Simulation summary

formula	space group	case	theory	remark	calculated band gap [eV]	experimental value
TlGaTeSe	Ima2, #46	-	GW (G0W0 from PBE)	-	0.78	-
zinc-blende cadmium(II) telluride	F-43m, #216	(110) facet, film 11.5 angstroms in thickness	PBEsol	-	1.29	bulk CdTe (F-43m): band gap 1.45 eV (bulk)
zinc-blende AlAs	F-43m	(110) surface, 18.2 Å film	MS2	-	1.28	bulk AlAs (F-43m): band gap 2.16 eV (approximate)
ordered Ge0.75Si0.25	P-4m2, #115	-	optB88-vdW	doubtful: the gap is so narrow that the bands may be crossed or inverted	0.07	-
CsInTe3	P2_1/c, #14	-	HSE06@PBE	-	1.75	-
ordered Sn0.5Ge0.5O2	P-42_1m, #113	(001) facet, film 18.3 angstroms in thickness	PBE0@PBE	-	2.53	-
Nb2MoCN2	P-6m2	-	r2SCAN	-	0.00	-
trigonal GST-124	-	sheet, 1 layer thick	HSE06	-	1.03	-
niobium(IV) carbide	F-43m, #216	(110) facet, film 3.4 angstroms in thickness	LDA	-	0.00	bulk NbC (NaCl type, Fm-3m): band gap 0 eV (a metal, no gap)
ReAg2Cl6	R-3, #148	sheet, 1 layer thick	HSE06@PBE	-	2.51	-
PdTaNbS6	Cm, #8	-	PBE+D3(BJ)	-	0.00	-
IrPtO4	Pmmm	-	PBE	-	0.00	-